We ran DFT (r2SCAN) on Ta8V8Fe5Co3 (P422) and found that its atomic volume is 14.0 Å3/atom.